First-principles data

With GLLB-SC, we obtain for ordered Hf₀.₅Ti₀.₅O₂ (Pmc2₁) an electron effective mass of 1.86 m_e.